Calculated properties

DFT (r2SCAN) run on Sc6Mn3Ni7Ga2 (C2/m) finished: ρ = 6.22 g/cm³, energy relative to competing phases = 34 meV/atom, cohesive energy (E_coh) = 4.46 eV atom⁻¹, DOS at the Fermi level = 0.54 per eV per atom
r2SCAN+U run on SnFeNiAgO5 (Pca21, No. 29) finished: ρ = 6.37 g/cm³, energy relative to competing phases = 30 meV/atom
DFT (r2SCAN) run on GaAuCaO4 (Pna21, No. 33) finished: ρ = 6.94 g/cm³, energy relative to competing phases = 57 meV/atom, cohesive energy (E_coh) = 4.61 eV atom⁻¹
DFT (r2SCAN) run on Mn2RhPt (Pmmm) finished: ρ = 11.93 g/cm³, energy relative to competing phases = 7 meV/atom, cohesive energy (E_coh) = 4.99 eV atom⁻¹, DOS at the Fermi level = 0.85 per eV per atom
DFT (PBEsol) run on ScTiOsAu (P4/nmm) finished: ρ = 12.07 g/cm³, energy relative to competing phases = 196 meV/atom, DOS at the Fermi level = 0.91 per eV per atom
DFT (r2SCAN) run on WSr3Te5 (I-4, No. 82) finished: ρ = 5.25 g/cm³, energy relative to competing phases = 257 meV/atom, cohesive energy (E_coh) = 3.89 eV atom⁻¹
DFT (r2SCAN) run on AlTiN (P3m1) finished: ρ = 4.04 g/cm³, energy relative to competing phases = 76 meV/atom, cohesive energy (E_coh) = 5.69 eV atom⁻¹, DOS at the Fermi level = 0.27 per eV per atom
DFT (PBEsol) run on CdFe3Ba2As4 (P4/nmm, No. 129) finished: ρ = 7.05 g/cm³, energy relative to competing phases = 48 meV/atom, DOS at the Fermi level = 0.38 per eV per atom
DFT (r2SCAN) run on AlSrSbO4 (P4/nmm, No. 129) finished: ρ = 4.96 g/cm³, energy relative to competing phases = 148 meV/atom, cohesive energy (E_coh) = 5.28 eV atom⁻¹
DFT (r2SCAN) run on NbInO3 (P21/c, No. 14), non-spin-polarized finished: ρ = 5.84 g/cm³, cohesive energy (E_coh) = 5.80 eV atom⁻¹
DFT (r2SCAN) run on TiV4CrGa2 (R3m) finished: ρ = 6.37 g/cm³, energy relative to competing phases = 29 meV/atom, cohesive energy (E_coh) = 4.34 eV atom⁻¹
r2SCAN+rVV10 run on Cu2Bi2Se5 (R-3m, No. 166) finished: ρ = 6.99 g/cm³, energy relative to competing phases = 23 meV/atom, cohesive energy (E_coh) = 3.29 eV atom⁻¹, DOS at the Fermi level = 0.23 per eV per atom
DFT (r2SCAN) run on LaHfNbO5 (Pca21) finished: ρ = 7.49 g/cm³, energy relative to competing phases = 43 meV/atom, cohesive energy (E_coh) = 7.31 eV atom⁻¹
DFT (r2SCAN) run on Fe3Co4Ga (Im-3m) finished: ρ = 8.56 g/cm³, energy relative to competing phases = 20 meV/atom, cohesive energy (E_coh) = 4.69 eV atom⁻¹, DOS at the Fermi level = 0.18 per eV per atom
DFT (r2SCAN) run on AgScMoO5 (Cmce) finished: ρ = 4.01 g/cm³, energy relative to competing phases = 21 meV/atom, cohesive energy (E_coh) = 5.65 eV atom⁻¹
DFT (r2SCAN) run on TaSn2Tl2O5 (P2/c, No. 13) finished: ρ = 8.71 g/cm³, energy relative to competing phases = 45 meV/atom, cohesive energy (E_coh) = 5.04 eV atom⁻¹, DOS at the Fermi level = 0.11 per eV per atom